compound, symmetry, case, theory, remark, result
wurtzite GaN, P63mc, "B on Ga's site next to Mn on Ga's site, charge +1, spin 3/2, about C1 symmetry", PBEsol on HSE06 geometries, -, spin population summed over all B atoms 0.02 electrons; spin population summed over all Ga atoms 0.12 electrons; spin population summed over all Mn atoms 2.73 electrons; spin population summed over all N atoms 0.13 electrons
amorphous 1:1:2 indium-gallium-zinc oxide, -, "O atom (bonded to 2 In, 1 Ga and 1 Zn; 2.49 Å from the defect) at an O vacancy holding two H (charge 0; as two H on metals; the missing O was bonded to 1 In, 1 Ga and 2 Zn; nearest metals In at 2.1 Å, Zn at 2.1 Å, Zn at 2.1 Å, Ga at 2.5 Å and Zn at 3.4 Å)", HSE06 on r2SCAN geometries, "such values missed their lab check; a learned potential made the glass; the sign means little, as η is near 1", electric quadrupole coupling constant C_Q of the O-17 nucleus 2.90 MHz
alpha-quartz GeO2, P3121, "defect pair of aluminum at the germanium position and nitrogen at the oxygen position, charge 0, spin 1, about C1 symmetry, nucleus: O with 1 Al at 1.71 Å and 1 Ge at 1.71 Å, 2.82 Å from the atom with the most spin", PBEsol on HSE06 geometries, -, isotropic ¹⁷O hyperfine constant A_iso -3.10 MHz; ¹⁷O anisotropic HFCC A_aniso (A∥ = A_iso + 2A_aniso) -3.89 MHz; electric quadrupole interaction constant eQV_zz/h of O-17 -5.60 MHz; ∫(ρ↑ − ρ↓) dV over the atom's Voronoi cell 0.047 electrons
OH adsorbed on Mo(321) precovered with 6.3 Br per nm², -, 1.11 nm² cell, rev-vdW-DF2, this method missed its lab check on clean surfaces, formation energy with H2O(g) and H2(g) as reference states -1.33 eV; ΔE_ads relative to the clean surface (positive = weaker adsorption) 0.48 eV
In-Zn-O in the amorphous phase (In:Zn at. ratio 1:1), -, "O atom (bonded to 3 In; 3.16 Å from the defect) at an O vacancy with one H 3.4 Å away (charge -1; as H on metal; the missing O was bonded to 3 In and 1 Zn; the metals nearest to the vacant site are Zn at 1.6 Å, In at 1.9 Å, In at 1.9 Å, In at 2.8 Å and In at 3.4 Å)", HSE06 on r2SCAN geometries, "such values missed their lab check; a learned potential made the glass; it may ionize in a larger cell; metals trap two of the electrons, and in HSE06 such forms are almost never as stable as charge +1", electric quadrupole coupling constant C_Q of the O-17 nucleus 5.57 MHz
NiAl, Pm-3m, "C-O pair (C off-centre on a vacant Ni site and O off-centre on a vacant Ni site), CsCl type structure, 108-site supercell, 2.79 Å apart, on lattice sites 4.05 Å apart, sharing 2 host neighbours, C beside 1 Ni and 4 Al, O beside 4 Al and 1 Ni", PBEsol on rescaled r2SCAN geometries, not checked against measurements; the lone C has another site of nearly the same energy; may include binding to the vacancies beside the guests, binding energy (positive for attraction) 0.385 eV
O interstitial in 2:1:2 (In:Ga:Zn) amorphous In-Ga-Zn oxide, -, "at a site where it rests at charge 0 as a peroxide ion, with O bonded to Zn at 2.10 Å, In at 2.20 Å, In at 2.23 Å, and O bonded to In at 2.30 Å, In at 2.41 Å, In at 2.44 Å, Fermi level at the conduction band minimum, against ½O2", HISS, "a learned potential made the glass; not checked against measurements, and a related check on crystals missed; one site in one model", "defect formation energy, q = 0 1.10 eV; defect formation energy, q = -2 -1.59 eV"
monoclinic HfO2, P21/c, "In on Hf's site next to interstitial Cu, charge -1, spin 1/2, about C1 symmetry, nucleus: O with 4 Hf at 2.12 to 2.30 Å, 2.89 Å from the atom with the most spin", r2SCAN on HSE06 geometries, this charge is never the stable one, electric quadrupole interaction constant eQV_zz/h of O-17 -0.47 MHz; ∫(ρ↑ − ρ↓) dV over the atom's Voronoi cell 0.063 electrons
vanadium nitride (V2N), P-31m, platinum in an interstitial position, r²SCAN, not checked against measurements, solution energy of Pt relative to bulk Pt 4.63 eV
zincblende GaAs, -, "titanium in an interstitial position, charge +2, spin 1, about C3v symmetry, nucleus: As with 4 Ga at 2.38 to 2.47 Å, 5.05 Å from the atom with the most spin, mean of 3 alike", PBEsol on HSE06 geometries, the isotropic part lacks core polarization; in a test radical the isotropic part was over 25% off the all-electron value, ⁷⁵As isotropic hyperfine coupling constant a_iso 13.3 MHz; ⁷⁵As dipolar hyperfine coupling A_dip (A∥ = A_iso + 2A_dip) -0.31 MHz
gaseous ZrF2(NMe2)2, -, name: bis(dimethylamido)difluorozirconium, G0W0@ωB97X-D3(BJ)//ωB97X-D3(BJ), not checked against measurements, "electron binding energy of occupied level 1, numbered downward from the highest with degenerate levels taken together 8.7 eV; electron binding energy of occupied level 2, numbered downward from the highest with degenerate levels taken together 9.0 eV; electron binding energy of occupied level 3, numbered downward from the highest with degenerate levels taken together 11.4 eV; electron binding energy of occupied level 4, numbered downward from the highest with degenerate levels taken together 11.6 eV; electron binding energy of occupied level 5, numbered downward from the highest with degenerate levels taken together 13.3 eV; electron binding energy of occupied level 6, numbered downward from the highest with degenerate levels taken together 13.4 eV"
single Sb atom adsorbed on Zn(0001), -, -, RPBE, not checked against measurements, atomic adsorption energy with respect to the isolated atom (negative means binding) -1.944 eV